Simulation summary

* Ba3 Ni1 O4 in R-3: r2SCAN+U (remark: without LO-TO splitting) top optical phonon 581 cm⁻¹
* CaRhF5 in C2/c: DFT (r2SCAN) (remark: has imaginary modes; without LO-TO splitting) top optical phonon 604 cm⁻¹
* Al1 Ga2 In1 O6 in C2/c: DFT (r2SCAN) (remark: without LO-TO splitting) top optical phonon 764 cm⁻¹
* Ga4 O9 V2 in P-3c1: r2SCAN+U (remark: without LO-TO splitting) top optical phonon 706 cm⁻¹
* strontium diselenite in P-1: DFT (r2SCAN) (remark: without LO-TO splitting) top optical phonon 886 cm⁻¹
* AgBi2O4 in P4/ncc: DFT (r2SCAN) (remark: without LO-TO splitting) top optical phonon 563 cm⁻¹
* O12 Sc6 Se1 in R-3: DFT (r2SCAN) (remark: without LO-TO splitting) top optical phonon 722 cm⁻¹
* Ge1 S3 Si1 in P2₁/c: r2SCAN+rVV10 (remark: without LO-TO splitting) top optical phonon 604 cm⁻¹
* potassium lead hexanitrocuprate(II) in Fmmm: DFT (r2SCAN) (remark: without LO-TO splitting) top optical phonon 1390 cm⁻¹
* RbAuSe in Cmcm: r2SCAN+rVV10 (remark: without LO-TO splitting) top optical phonon 235 cm⁻¹
* C₆H₆N₄S₂ in P2₁/c: r2SCAN+rVV10 (remark: without LO-TO splitting) top optical phonon 3624 cm⁻¹
* NaB(OH)4 in P21/c: r2SCAN+rVV10 (remark: without LO-TO splitting) top optical phonon 3783 cm⁻¹
* Lu3Ga5O12 in Ia-3d: DFT (r2SCAN) (remark: without LO-TO splitting) top optical phonon 763 cm⁻¹
* Ag3Mg2PtO6 in C2/m: DFT (r2SCAN) (remark: without LO-TO splitting) top optical phonon 631 cm⁻¹
* K2MgV2O7 in P42/mnm: DFT (r2SCAN) (remark: without LO-TO splitting) top optical phonon 1002 cm⁻¹
* B8 O1 in Pm: DFT (r2SCAN) (remark: without LO-TO splitting) top optical phonon 1167 cm⁻¹
* MgGaAlO4 in P4122: DFT (r2SCAN) (remark: without LO-TO splitting) top optical phonon 762 cm⁻¹
* O1 Pb3 Zr5 in P6₃/mcm: DFT (r2SCAN) (remark: without LO-TO splitting) top optical phonon 335 cm⁻¹
* CdAsP in I212121: DFT (r2SCAN) (remark: without LO-TO splitting) top optical phonon 365 cm⁻¹
* Co1 Cr1 La2 O6 in R-3: r2SCAN+U (remark: without LO-TO splitting) top optical phonon 702 cm⁻¹
* As1 Eu1 Li1 S3 in P2₁/c: PBEsol+U (remark: without LO-TO splitting) top optical phonon 391 cm⁻¹
* NiRuF6 in R-3: r2SCAN+U (remark: without LO-TO splitting) top optical phonon 627 cm⁻¹
* Cr1 O6 Te1 Zn1 in P-31c: DFT (r2SCAN) (remark: without LO-TO splitting) top optical phonon 719 cm⁻¹
* Cs2MnCl4F2 in I4/mmm: r2SCAN+U+rVV10 (remark: has imaginary modes; without LO-TO splitting) top optical phonon 617 cm⁻¹